[DFT (PBEsol)] Ir2La3 in R-3: ΔHf = -0.60 eV atom⁻¹
[DFT (r2SCAN)] Os3Mn in Pmmm: theoretical density = 18.88 g/cm3, ΔE vs. competing phases = 116 meV per atom, cohesive energy Ec = 6.83 eV atom⁻¹, DOS(EF) = 0.70 per eV per atom
[DFT (r2SCAN)] FeZrSb in F-43m, (110) surface plane: work function = 4.01 eV
[r2SCAN+rVV10] Er6CoTe2 in Amm2: mean atomic volume = 25.3 Å3/atom
[DFT (r2SCAN)] Ta5Sb4 in I4/m, (110) surface plane (remark: on (110), next to Ta): energy barrier for H2 dissociation from the molecularly adsorbed state (r²SCAN) = 0.40 eV, r2SCAN final-state (FS) energy of H2 split into neighbouring adsorbates = -0.03 eV, ETS for H2 dissociation in r2SCAN = -0.02 eV
[DFT (r2SCAN)] Ti4CuN2 in R-3m, (10-14) surface: work function = 3.72 eV
[r2SCAN+rVV10] HfTe in P4/nmm: mean atomic volume = 24.7 Å3/atom
[r2SCAN+rVV10] spinel In2CdSe4, (100) surface plane: surface energy per unit area = 0.54 J/m^2
[the study of doping limits (r2SCAN+rVV10, against HSE06's band edges)] MgBe2Te3 in Cmc21: p-type doping limit above the VBM = -0.44 eV, n-type dopability limit below the conduction-band minimum (CBM) = 1.05 eV
[DFT (PBEsol)] Cu5Y12Sb in Immm, (011) surface plane: surface energy per unit area = 1.12 J/m^2
[r2SCAN+rVV10] Th3GeTe2 in Fddd: net spin moment = 0.00 μB per atom
[DFT (r2SCAN)] Ga2CoHf6 in P-62m, (11-21) surface plane, NSP calculation: surface energy per unit area = 1.96 J/m^2
[r2SCAN, against HSE06's band edges] Cd2Ge2AsP3 in C2, Mg_i defect: donor transition level below the conduction band minimum = 0.22 eV, depth of the defect's deepest level from the nearer band edge = 0.22 eV
[DFT (r2SCAN)] In5Sc3 in Cmmm, (001) surface plane: surface energy per unit area = 1.01 J/m^2
[DFT (r2SCAN)] MgCu2O4 in I4_1/a, (110) surface plane: surface energy per unit area = 1.44 J/m^2
[r2SCAN+rVV10] half-Heusler NbRuSb in F-43m: ΔHf = -0.52 eV atom⁻¹